DFT results

We ran HSE06 on tetragonal ZrOS (P4/nmm) (+2% biaxial strain in the (001) plane, other dimensions held) and found that its theoretical electronic band gap is 1.79 eV. We ran PBE0@PBE on monoclinic HgCd₂BeTe₄ (No. 6) (+1.5% biaxial (010) strain at constant perpendicular cell length) and found that its theoretical electronic band gap is 1.81 eV. We ran PBE+D3(BJ) on CdHg2Zn3Te6 (Cm) and found that its theoretical electronic band gap is 0.40 eV. When Cu3In2AlO6 (P-3m1) (+1% biaxial strain in the (10-10) plane, other dimensions held) is calculated with GGA-PBEsol, the theoretical electronic band gap is 0.41 eV.